Simulation summary

| Compound | Symmetry | System | Functional | Remark | Result |
|---|---|---|---|---|---|
| amorphous In-Zn oxide (In:Zn = 1:3) | - | Zn atom (bonded to 4 O; 2.14 Å from the defect) at interstitial H (charge +1; as a hydroxyl; nearest metals Zn at 2.1 Å, Zn at 2.4 Å, In at 2.6 Å, In at 2.7 Å and Zn at 2.7 Å) | HSE06 on r²SCAN geometries | such values missed their lab check; a learned potential made the glass; includes a lasting rearrangement of the glass | zinc-67 quadrupolar coupling C_Q -28.5 MHz |
| solid Fe(tmeda)(hfac)2 | - | molecular crystal, space group C2/c, 2 formula units per primitive cell | rev-vdW-DF2 | this method missed its lab check on differences between like compounds; this functional's sublimation energies depend on the pseudopotentials | static sublimation energy without vibrational contributions 125.3 kJ/mol; molar enthalpy of sublimation at T = 298 K, taken as the electronic sublimation energy minus 2RT 120.4 kJ/mol; cohesive energy of the crystal relative to unrelaxed molecules 130.4 kJ/mol; energy change on relaxing an isolated molecule from its crystal geometry -5.1 kJ/mol |
| aluminum–ligand bond scission Al(CH3CH(CH2)CH3)Cl2* → AlCl2* + CH3CH(CH2)CH3* on Al/Rh-terminated RhAl(110) | - | - | rev-vdW-DF2 | an earlier saddle may be higher | Al–C distance in the transition state, breaking bond 3.11 Å; magnitude of the TS imaginary frequency with the slab atoms held fixed 10 cm^-1; Q$_{ads}$^TS (Bader, net) 0.25 e; ZPE correction to the forward barrier -0.03 eV |
| alpha-quartz SiO$_2$ | P3$_2$21, no. 154 | carbon on the oxygen site, in its lowest form at each charge | DD-r²SCAN | not checked against measurements | V$_{rel}$ (q = 0) 11.9 Å^3 |
| the reaction CH3N* → CH3* + N* on Cu(111) | - | - | r²SCAN+rVV10//rev-vdW-DF2 | not checked against measurements | ΔE$_r$ (each adsorbed species calculated separately) 1.20 eV |
| an interstitial O2 molecule in amorphous In-Ga-Zn oxide (In:Ga:Zn = 1:3:2) | - | at a site beside a void where it rests at charge 0 as a triplet O2 molecule, with O bonded to no metal, and O bonded to no metal | HSE06 hybrid DFT | a learned potential made the glass; not checked against measurements, and a related check on crystals missed; one site in one model | charge-state transition level (0/2-) under the CBM 0.81 eV; charge-state transition level (0/-) under the CBM 1.25 eV; charge-state transition level (-/2-) under the CBM 0.37 eV |
| V_O–H complex near the a-Al$_2$O$_3$/a-InGa$_3$Zn$_2$O$_8$ interface | - | 1.2 Å into the amorphous Al2O3 from interface 1 | HSE06 hybrid DFT | one site in one model; shallow levels aren't counted; the passivant doesn't stay bonded at the defect; includes a wider rearrangement of the stack; its depth differs with its charge | equilibrium charge state for E$_F$ = E$_{VBM}$ of a-InGa$_3$Zn$_2$O$_8$ 3 e; stable charge state with the Fermi level at the conduction band minimum of a-InGa$_3$Zn$_2$O$_8$ 1 e |
| diamond cubic Si | - | substitutional rhodium dopant | r²SCAN with HSE06 band edges | unreliable, as a larger cell changes the relaxation energy greatly | mean energy of the phonons coupled to hole capture by a centre of charge 0 35 meV |
| amorphous Si3N4 with 4.3 NH2 and 4.3 NH per nm² | - | C atom (in C7H6O; bonded to 3 C) of reacted benzaldehyde (inserted into a surface Si-N bond), coverage 0.86 per nm² | r²SCAN on r²SCAN+rVV10 geometries | one small patch, and a learned potential made the glass; the surface is metastable, as it has a lower form; other products may be lower | ground-state partial charge on C from Bader analysis 0.00 e; net Bader charge of the core-ionized carbon atom, core-hole charge included -1.21 e; Bader electrons gained by the adsorbate upon core-hole creation (overestimates the charge transfer) 0.19 |
| bare cubic TaN(100), distorted | - | - | r²SCAN+rVV10 | the slab's magnetism may be an artefact; a soft, vacancy-free slab, unlike the real crystal | E$_{vac}$ − E$_F$ 3.33 eV |
| reaction Ti(N(CH3)2)* + H* → Ti* + HN(CH3)2* on Si/Ti-terminated C54-TiSi2(131) (axes a < b < c) | - | - | rev-vdW-DF2 | - | Ti–C distance in the transition state, breaking bond 2.67 Å; r(N···H) of the newly forming bond in the transition structure 1.45 Å; magnitude of the TS imaginary frequency with the slab atoms held fixed 1097 cm^-1; Q$_{ads}$^TS (Bader, net) 0.47 e; ZPE correction to the forward barrier -0.03 eV |
| perovskite SrTiO3 | - | (001) film at +1% biaxial strain, space group Ima2 | DFT (PBEsol) | not checked against measurements | lowest zone-centre optical mode frequency (20-atom cell, LO–TO splitting neglected) 32 cm^-1; highest Γ-point optical phonon frequency (20-atom cell, without LO-TO splitting) 814 cm^-1 |